Simulation summary

PbHgSe2 (space group R3m) by PBE+D3(BJ) => formation energy -0.15 eV per atom
WMoS4 (space group Pm) by PBE+D3(BJ) => hole mass (harmonic mean over directions) 0.669 m_e
Heusler Ni2FeSi (space group Fm-3m) by PBE (remark: without LO-TO splitting) => highest zone-center phonon frequency 278 cm⁻¹
Li2ScYS4 (space group C2/m), on the lattice of Li2ScBiS4 by MS2 (remark: doubtful) => mean electron effective mass 0.57 electron masses
ordered Ge0.5Si0.5C (space group P3m1) by GW (G₀W₀@PBE) => computed smallest direct gap 4.785 eV
Si5C3Ge2 (space group P3m1) by r2SCAN => density of states within about 0.2 eV of the Fermi level 0.209 states/eV per atom
ordered Cd1.5Mg0.5SnO4 (space group Pm), under biaxial strain of +2% in the (100) plane by PBEsol => volume 12.6 Å³ per atom
ordered Mg0.75Cd0.25O (space group Cm) by LDA => hole mass (harmonic mean over directions) 2.241 m_e